Task: estimate the PBE0 result for K₄Ca₄AsP₃ [#107].
Answer: computed bandgap energy 2.93 eV